| crystal | system | method | remark | O K-edge XAS cross section at the maximum of the sole peak [Mb] |
|---|---|---|---|---|
| a-InGaZnO4 (low density, 5.53 g/cc) | O atom (neighbours Ga at 1.82 Å (which has 4 O), Zn at 1.98 Å (5 O), In at 2.14 Å (4 O); 2.4 Å from the defect) at an O vacancy (charge 0; the missing O was bonded to 1 In and 2 Ga; nearest metals Ga at 1.6 Å, In at 1.7 Å, Ga at 2.5 Å, Zn at 3.0 Å and Ga at 3.5 Å), broadened by 1 eV, energy scale aligned to the experimental peak of ZnO | r2SCAN with a full core hole | not checked against measurements; a learned potential made the glass | 1.25 |